DFT results

V_O near the HfO<sub>2</sub>/Si(001) interface, 0.3 Å into the amorphous HfO2 from interface 1, the upper (001) face of Si against HfO2, at a site bonded to 1 Hf + 2 Si, Fermi level at the VBM of Si, against O2 molecules by HSE (remark: one site in one model; the defect moves or rebonds away from this site; a nearby site is lower; not checked against measurements) → formation energy of the 0 charge state 4.76 eV
gaseous GaBr3(OMe2)⁻, doublet, in loosely held pieces, anion of: tribromo(dimethyl ether)gallium by ωB97X-D3(BJ) → net Hirshfeld charge on the Ga atom 0.12 e, partial charge per Br atom (Hirshfeld) -0.34 e, Hirshfeld atomic spin population of gallium 0.64, Hirshfeld spin density on each bromine atom 0.12
shorted metal-ferroelectric-metal structure of Pca2_1 ZrO<sub>2</sub>(001) with Mo-terminated MoN(0001) as top and bottom electrodes, 8 cation layers thick, NiAs-type MoN strained to match the film, single domain with abrupt interfaces, polarization relative to cubic fluorite, layers numbered along the polarization direction by r2SCAN+rVV10 (remark: not checked against measurements; the electrode is strained by up to 7.6%) → average cation charge from Bader analysis in cation layer 1 2.49 e, average cation charge from Bader analysis in cation layer 2 2.68 e, average cation charge from Bader analysis in cation layer 3 2.68 e, average cation charge from Bader analysis in cation layer 4 2.68 e, average cation charge from Bader analysis in cation layer 5 2.68 e, average cation charge from Bader analysis in cation layer 6 2.68 e
adsorbate-free Ru (0001) facet, C atom (in C3H9Si; bonded to 3 H and Si, and to Ru of the surface; one of 2 alike) of reacted SiMe3Cl (split into C3H9Si (on Ru) and Cl (on Ru)), adsorption density 0.99 nm⁻² by r2SCAN ΔSCF on r2SCAN+rVV10 geometries (remark: its lab check passed, but had no case like this; other products may be lower) → binding energy E<sub>b</sub> of the carbon 1s level with respect to the Fermi energy after calibration to one experimental line 283.61 eV